Calculated properties

At the HSE06 level, an O vacancy with 2 added F near the a-SiO2/a-InGaZnO4 interface (model 2) (0.5 Å into the a-InGaZnO4 from interface 2) (remark: one site in one model; the defect moves or rebonds away from this site; a lower structure may be missing; not checked against measurements) shows a binding energy of 2 F relative to free atoms (positive = bound), with the Fermi level at the valence band maximum of amorphous InGaZnO4 of 3.73 eV, a binding energy against dissociation into 2 free F atoms (positive = bound), at EF = EV + Eg/2 of amorphous InGaZnO4 of 6.35 eV and an E_bind(2 F) referenced to free atoms, positive for binding, at EF = EC of a-InGaZnO4 of 8.97 eV.